## hydroxylated (-111) surface of monoclinic HfO₂, with 2.3 terminal and 2.3 bridging OH per nm², after 4.6 OH per nm² have been exchanged for Cl, one impact of a neutral 25 eV Ar atom, incident at 90° to the surface plane, undeflected path 0.71 Å from Cl and 0.86 Å from Hf, respectively 1.5 Å above and 0.8 Å below the highest host atom, depth positive below that atom, target temperature 0 K
r2SCAN molecular dynamics results
remark: one trajectory, not a mean
kinetic energy of the slab (at 38.7 fs): 7.31 eV
kinetic energy of the slab (at 50.7 fs): 10.09 eV
kinetic energy of the slab (at 78.4 fs): 11.35 eV
kinetic energy of the slab (at 107.6 fs): 8.88 eV
kinetic energy of the slab (at 151.7 fs): 8.70 eV
kinetic energy of the slab (at 179.3 fs): 9.18 eV